DFT results

Q: What does DFT-PBEsol give for MgSr₄Li (I422, #97) (+3% (100) biaxial strain)?
A: The calculated band gap is 0.0 eV.